First-principles data

amorphous SiO2 with 4.1 OH per nm², band of the rock of CH2 bonded to C and Si (mixed with the rock of CH3 bonded to C; rock of CH2 bonded to two C; one mode per cell) at the reacting site before the step O-H* + O-Si(nPr)Cl2* → (O)2Si(nPr)Cl* + HCl (earlier: Si(nPr)Cl3 binds at O-H and loses Cl as HCl), 1.5 nm² cell
functional: r2SCAN+rVV10
remark: one small patch, and a learned potential made the glass
contribution of the assigned motion to the band: 32 %

clean Ru(0001), band of the up-and-down vibration of H bonded to three Ru (mixed with the in-plane vibration of H bonded to three Ru; 3 modes per cell) at the reacting site after the step SiH3* → SiH2* + H* (earlier: SiH4 dissociates at its bond to H), 1.0 nm² cell
functional: r2SCAN+rVV10
remark: other bonds also changed, which the equation doesn't show; the product may have lower forms
contribution of the assigned motion to the band: 76 %